Formula  Space group  System  Theory  Result
Hf₂TiS₃  P-62c  -  r2SCAN  highest Γ-point phonon frequency of the simulation cell 375.8 cm^-1; alloy formation enthalpy from the P-6m2 parent compounds TiS and HfS 12.70 meV/atom
ZnAs₂  P-3m1  -  MACE-MPA-0 (machine-learned potential)  highest Γ-point phonon frequency of the simulation cell 147.9 cm^-1
CsTlI2  R3m  -  r2SCAN  highest Γ-point phonon frequency of the simulation cell 69.25 cm^-1
MgHfIrIn  F-43m  -  HSE06  highest Γ-point phonon frequency of the simulation cell 307.0 cm^-1
La₂MnO₄  I4/mmm  at 16 GPa  HSE06  highest Γ-point phonon frequency of the simulation cell 724.1 cm^-1; largest on-site spin moment 2.643 Bohr magnetons
BeAgAuSiS4  I-4  -  PET-OMat-S (machine-learned potential)  highest Γ-point phonon frequency of the simulation cell 495.8 cm^-1
Bi₂Te₃  C2/m  -  MACE-MPA-0+D3(BJ) (machine-learned potential)  highest Γ-point phonon frequency of the simulation cell 156.0 cm^-1
AlGaSb₂  P-4m2  -  PBEsol  highest Γ-point phonon frequency of the simulation cell 324.9 cm^-1; alloy formation enthalpy from the F-43m parent compounds GaSb and AlSb 4.020 meV/atom